Calculated properties

ωB97M-V//r2SCAN+rVV10 predicts that the ligand transfer F* + GeCl4 → Cl* + GeFCl3, which hands Cl to a top Al atom (originally bonded to 5 F) on α-AlF3(01-12) at its fivefold site (1.92 nm² cell) (remark: not checked against measurements) has an adsorption energy E<sub>ads</sub> prior to reaction, with negative values for exothermic adsorption of -0.71 eV and a final-state energy before desorption, relative to the separated reactants of -0.38 eV.
HSE06-D3(BJ)//r2SCAN+rVV10 with a ωB97M-V cluster correction predicts that the etch step (*N)2SiF2 + MeOH(g) → (*N)SiF2(OCH3) + *NH (MeOH breaking the Si-N back bond; once the site has reacted with 1 HF; the site also has a dative bond to *NH2) on (0001) face of beta-Si<sub>3</sub>N<sub>4</sub> carrying 6.0 NH<sub>2</sub> and 6.0 NH groups per square nanometer (periodic slab with a lateral area of 1.50 nm²) (remark: not checked against measurements) has an adsorption energy ΔE<sub>ads</sub> of the unreacted species (more negative = more strongly bound) of -0.55 eV.
rev-vdW-DF2//r2SCAN+rVV10 gives the etch step (*Si)3Si(OH) + HF(g) → (*Si)2SiF(OH) + *SiH (HF breaking the Si-Si back bond) on Si(111), with one H on each top Si atom (1.15 nm² cell) (remark: not checked against measurements) an adsorption energy ΔE<sub>ads</sub> of the unreacted species (more negative = more strongly bound) of -0.42 eV and a product energy relative to the separated reactants of -0.45 eV.
r2SCAN+rVV10 predicts that the ligand transfer F* + Ga(CH3)3 → CH3* + GaF(CH3)2, which hands CH3 to a top Si atom (originally bonded to 3 O and 1 F) on α-cristobalite SiO2(101) with 4.9 F per nm² (1.63 nm² cell) (remark: not checked against measurements) has an adsorption energy E<sub>ads</sub> prior to reaction, with negative values for exothermic adsorption of -0.43 eV, a reaction energy from the separated reactants to the separated products of 0.02 eV, a final-state energy before desorption, relative to the separated reactants of -0.39 eV and a product desorption energy of 0.41 eV.